* aqueous [Ge(C6H5O7)(OH)2(H2O)]⁻ ion, octahedral, singlet, ligand bound by 1 alcohol O and 2 carboxyl O, protonated at carboxyl O; ligand, in any protonation state: citrate: ωB97M-V/SMD//B3LYP-D4 with no outer waters Wiberg bond order from Ge to the ligand's alcohol O 0.55, minimum WBI of the Ge–O bonds to the ligand's carboxyl donor atoms 0.45, largest germanium–carboxyl oxygen Wiberg bond order 0.48, WBI_min(Ge–OH) 0.68, max. WBI(Ge–OH) 0.69, Wiberg index of the germanium–water bond 0.30